r2SCAN+D3(BJ) gives a neutral O interstitial in Ti3GeO8 in P-4m2 (48-atom cell, from the pure elements) a defect formation energy of 1.2 eV.